First-principles data

Within r2SCAN meta-GGA, AuSe$_2$ (Pa$\bar{3}$, cubic) is found to have a ΔE$_f$ of 0.04 eV/atom.